InGa₂AsNSb (P1) was studied in HSE06, where its calculated band gap equals 0.0 eV.

Mg2Zn6S5Se3 (P3m1) (on the lattice of Cd2Zn6S5Se3) was studied in LMBJ, where its calculated band gap equals 3.1 eV.

Within optB88-vdW, NbHfC (P3m1) (using the NbWC cell parameters) is found to have a calculated band gap of 0.0 eV.

Ba₂SrSeO₆ (Fm-3m) was studied in PBEsol, where its calculated band gap equals 2.7 eV.

Within rVV10, PtTeSe₄ (C2/m) is found to have a calculated band gap of 0.0 eV.

MnFeIr₆Al₄ (C2/m) was studied in HISS, where its calculated band gap equals 0.0 eV.

Within PBEsol, Sc₃Pd₂Ni (P4/mmm) (uniaxial [110] strain of -1%) is found to have a calculated band gap of 0.0 eV.

Within HSE06, NaLaLi₂Cl₆ (R3) is found to have a calculated band gap of 6.6 eV.